{"compound": "amorphous oxide with a metal composition of In:Ga:Zn = 3:1:1", "system": "O atom (bonded to 2 In and 1 Ga; 3.07 Å from the defect) at an O vacancy holding two H (charge +2; as one H on metal and a hydroxyl; the missing O was bonded to 2 In and 2 Zn; nearest metals In at 2.0 Å, Zn at 2.2 Å, In at 2.4 Å, Zn at 2.7 Å and Zn at 3.1 Å)", "method": "r²SCAN", "remark": "not checked against measurements; a learned potential made the glass; without the cell's charged background, about 0.2 eV higher per unit of positive charge; with the core hole its sign may differ", "initial-state O 1s core-level shift (CLS) from the mean O binding energy in the defect-free film [eV]": 0.31, "defect-induced initial-state shift in the O 1s binding energy of the same atom [eV]": 0.02}
{"compound": "AlCp adsorbed on Al-terminated θ-CuAl2(001)", "method": "detailed balance with unit sticking on r2SCAN+rVV10//rev-vdW-DF2", "remark": "the same calculation in rev-vdW-DF2 missed its lab check on binding energies", "log10 of the desorption rate constant in s⁻¹ at 200 °C": 0.1, "log10 of the desorption rate constant in s⁻¹ at 300 °C": 2.8, "log10 of the desorption rate constant in s⁻¹ at 400 °C": 4.7}
{"compound": "splitting of a free CrO2I2 molecule into neutral CrO2I and I fragments", "method": "CCSD(T)//ωB97X-D3(BJ)", "remark": "not checked against measurements; some of this molecule's thresholds have a large triples correction; spin-contaminated", "dissociation energy at 0 K [eV]": 2.28}
{"compound": "adsorbed NH2 + adsorbed O → adsorbed NH + adsorbed OH on Si-terminated TaSi2(10-12)", "method": "rev-vdW-DF2", "remark": "not checked against measurements; the surface itself rearranges", "reaction energy with each species adsorbed separately [eV]": 0.48}
{"compound": "a free-standing (110) film of 3 cation layers cut from rutile (P42/mnm) SnO2", "system": "bare", "method": "r2SCAN+rVV10", "remark": "not checked against measurements", "average bond distance in metal layer 1 counting inward from the surface (mean of top and bottom) [Å]": 2.050, "average bond distance in metal layer 2 counting inward from the surface (mean of top and bottom) [Å]": 2.060}
{"compound": "clean (10-10) surface of GaN", "system": "neutral O atom on N's site, 1.32 nm² supercell", "method": "RPBE//r2SCAN+rVV10", "remark": "r2SCAN+rVV10 missed its lab check; the dopant has lost some of that site's bonds; the reference has a trapped carrier, so it depends on that one's depth", "segregation energy from the sixth atomic layer to the third atomic layer, negative if favourable [eV]": -0.61}
{"compound": "zircon (ZrSiO4)", "system": "fluorine dopant on an oxygen site, charge state +1", "method": "r²SCAN", "remark": "such values missed their lab check", "initial-state chemical shift of the oxygen 1s binding energy for one atom 2.4 Å from the centre of the defect, referenced to the perfect lattice [eV]": 0.68, "initial-state chemical shift of the oxygen 1s binding energy for one atom 2.6 Å from the centre of the defect, referenced to the perfect lattice [eV]": 0.40, "initial-state O 1s core-level binding-energy shift relative to the perfect crystal, averaged over 2 atoms 2.7 Å from the defect center [eV]": 0.52, "initial-state O 1s core-level binding-energy shift relative to the perfect crystal, averaged over 2 atoms 2.8 Å from the defect center [eV]": 0.34, "initial-state O 1s core-level binding-energy shift relative to the perfect crystal, averaged over 2 atoms 2.9 Å from the defect center [eV]": 0.35, "initial-state O 1s core-level binding-energy shift relative to the perfect crystal, averaged over 2 atoms 3.1 Å from the defect center [eV]": 0.30}
{"compound": "gas-phase ion-pair formation e⁻ + LaCl2(OiPr) → LaCl(OiPr)⁺ + Cl⁻ + e⁻", "method": "r2SCAN-D4//ωB97X-D3(BJ)", "remark": "not checked against measurements", "minimum energy thermochemically required for the reaction at 0 K [eV]": 6.89}
{"compound": "amorphous oxide with a metal composition of In:Ga:Zn = 2:1:1", "system": "O atom (bonded to 2 In and 1 Ga; 2.81 Å from the defect) at an O vacancy holding two H (charge +2; as one H on metal and a hydroxyl; the missing O was bonded to 3 In and 1 Zn; nearest metals Zn at 1.8 Å, In at 2.1 Å, In at 2.4 Å, In at 2.4 Å and Ga at 3.8 Å)", "method": "r²SCAN", "remark": "such values missed their lab check; a learned potential made the glass", "¹⁷O quadrupolar coupling constant C_Q [MHz]": 5.49, "asymmetry ηQ of the quadrupole coupling tensor": 0.32}
{"compound": "Ru(0001) slab, initially bare, with F surface coverage of 23.8 atoms per square nanometre", "system": "0.76 nm² supercell", "method": "r2SCAN+rVV10", "remark": "a rebuilt layer, which a real surface needn't reach; this method missed its lab check on level shifts", "work function (WF) [eV]": 7.74, "change in surface work function compared with the surface before modification [eV]": 2.67}
{"compound": "gas-phase reaction MgCp(OMe) → MgCp + OMe", "method": "a collision-limit estimate on r2SCAN-D4//PBE0-D3(BJ)", "remark": "not checked against measurements", "log₁₀ of the upper-bound high-pressure-limit rate coefficient in s⁻¹ at 200 °C": -22.4, "log₁₀ of the upper-bound high-pressure-limit rate coefficient in s⁻¹ at 300 °C": -15.3, "log₁₀ of the upper-bound high-pressure-limit rate coefficient in s⁻¹ at 400 °C": -10.2}
{"compound": "Ruddlesden-Popper Sr3Ti2O7 with 4 Sr replaced by Ca per 2 formula units", "system": "lowest arrangement found, stress-free, space group Cmc21, the ideal Ruddlesden-Popper cell's axes a ≤ b", "method": "r2SCAN+rVV10", "remark": "not checked against measurements", "lattice parameter a [Å]": 3.874, "cell length b [Å]": 3.874, "cell parameter along the c axis [Å]": 19.361, "unit-cell volume per formula unit (V/Z) [Å3]": 145.26, "mean interoctahedral B–X–B bond angle [°]": 168.1, "maximum deviation from 90° of the angles between lattice vectors [°]": 0.6}
{"compound": "gaseous B(PH3)⁺", "system": "cation of: (phosphine)boron", "method": "ωB97M-V//ωB97X-D3(BJ)", "multiplicity of the most stable spin state": 1}
{"compound": "ordered Hf0.5Zr0.5O2", "space_group": "No. 7", "system": "lanthanum dopant on a zirconium site, atomically ordered alloy, global-minimum geometry for each charge state q", "method": "DD-r2SCAN", "remark": "not checked against measurements", "algebraically smallest eigenvalue of Pij, the elastic dipole tensor, in the -1 charge state with EF at the valence-band edge (positive if the crystal expands) [eV]": 15.0, "second-largest principal value of the elastic dipole tensor Pij at q = -1 with the Fermi level at the valence band edge (positive sign for expansion) [eV]": 19.0, "P1 in the -1 charge state for EF = Ev (elastic dipole principal values ordered P1 ≥ P2 ≥ P3, positive for dilatation of the crystal) [eV]": 25.3}
{"compound": "reaction HI* + O* → OH* + I* on δ-Ni2Si(100)", "method": "non-spin-polarized r2SCAN+rVV10//rev-vdW-DF2", "remark": "the same calculation in rev-vdW-DF2 missed its lab check; these minima needn't be the lowest", "ETS − E_min, with min the local minimum just before the transition state [eV]": 0.065, "barrier of the reverse reaction from the nearest minimum on the product side of the transition state [eV]": 1.028}
{"compound": "fourth intermediate in the aqueous cleavage of the Si-N bond of Si(NH2)2(OH)-N(SiH3)2 (a cluster model of silicon nitride) by water (helped by H3PO4)", "system": "3 further explicit waters, etchant at 1 mol/L, associative path; at this point: adduct", "method": "ωB97M-V/SMD//B3LYP-D4", "Si–N(leaving group) Wiberg bond index": 0.61, "IAO partial charge of the central Si [e]": 1.75, "partial charge on the leaving nitrogen from intrinsic atomic orbital analysis [e]": -1.32}
{"compound": "diruthenium phosphide (Ru2P)", "space_group": "No. 62", "system": "r2SCAN-relaxed structure, b < a < c", "method": "GGA-PBEsol", "areal ballistic conductance for transport normal to the (001) plane [×10¹⁵ S/m²]": 0.362, "areal ballistic conductance for transport normal to the (100) plane [×10¹⁵ S/m²]": 0.427, "areal ballistic conductance for transport normal to the (010) plane [×10¹⁵ S/m²]": 0.382, "areal ballistic conductance for transport normal to the (110) plane [×10¹⁵ S/m²]": 0.397, "areal ballistic conductance for transport normal to the (101) plane [×10¹⁵ S/m²]": 0.396, "areal ballistic conductance for transport normal to the (011) plane [×10¹⁵ S/m²]": 0.375}
{"compound": "gaseous GaH3(NHMe2)", "method": "PBE0-D3(BJ)", "Ga-H internuclear separation (center-ligand) [Å]": 1.569, "Ga-N internuclear separation (center-ligand) [Å]": 2.127, "IAO charge on the central Ga [e]": 0.27, "q_Bader(Ga), central atom [e]": 1.20}
{"compound": "the reaction CH3CHCH2* → CH3CCH2* + H* on Al-terminated γ-TiAl(110)", "method": "RPBE//rev-vdW-DF2", "forward barrier Ea,fwd, referenced to the adsorbed reactant [eV]": 1.09, "saddle-point energy with respect to the gaseous reactant [eV]": 1.17}
{"compound": "MoSi2-type Ti2Pd", "system": "relaxed using the r2SCAN functional", "method": "HSE06 + Boltzmann transport with a constant mean free path", "remark": "the same calculation in r2SCAN missed its lab check", "low-field Hall coefficient R0 for H ∥ a at T = 295 K [×10⁻¹⁰ m³/C]": 0.977, "initial slope dρ_H/dB of the ordinary Hall resistivity at 295 K for B ∥ c (negative if electron-like) [×10⁻¹⁰ m³/C]": -0.244, "orientation-averaged normal Hall coefficient at 295 K (low field, negative for n-type conduction) [×10⁻¹⁰ m³/C]": 0.570}
{"compound": "H-passivated GaN(0001), except at the reaction site", "system": "reaction NH2* + H* → NH3(g) (recombinative desorption) at two neighbouring top atoms (In-NH2 and Ga-H), 75% H coverage of the top-layer atoms, lateral cell area 1.05 nm²", "method": "r2SCAN+rVV10", "remark": "the surface rearranged as it relaxed", "zero-point correction to the activation barrier [eV]": -0.11, "ZPE(separated products) − ZPE(initial state) [eV]": -0.03}
{"compound": "clean InP(110) with adsorbed H2O2", "system": "undissociated, 0.68 molecules/nm²", "method": "rev-vdW-DF2//r2SCAN+rVV10", "remark": "the same calculation in r2SCAN+rVV10 missed its lab check; at best metastable, as a reacted form is lower in r2SCAN+rVV10", "adsorption energy, negative when adsorption is favourable [eV]": -0.82}
{"compound": "MgCl2 (10-14) surface", "system": "reaction Mg(THF)* + THF(g) → Mg(THF)2* at a top Mg atom (originally bonded to 5 Cl), 1.56 nm² supercell", "method": "rev-vdW-DF2//r2SCAN+rVV10", "remark": "not checked against measurements; a state may be metastable", "reaction energy ΔE for taking up the ligand [eV]": -0.35}
{"compound": "SiO2/Si(110) stack", "system": "Si atom (bonded to 3 O at 1.62 to 1.64 Å and 1 Si at 2.41 Å; 1.2 Å from the defect's centre; 4.0 Å into the amorphous SiO2 from the interface) at an O vacancy (charge 0; 3.4 Å into the amorphous SiO2 from the interface) in a stack", "method": "PBEsol ΔSCF on HSE06 geometries", "remark": "atoms' shifts narrowly missed their lab check; one small model of the interface; the frozen core made Si's shifts 12% too large in test molecules", "ΔBE (Si 2p, same atom, with defect minus without) [eV]": -0.59, "ΔEB^initial(Si 2p) vs. the same atom without the defect [eV]": -0.11, "final-state relaxation contribution to the Si 2p BE shift vs. the same atom with no defect [eV]": -0.48}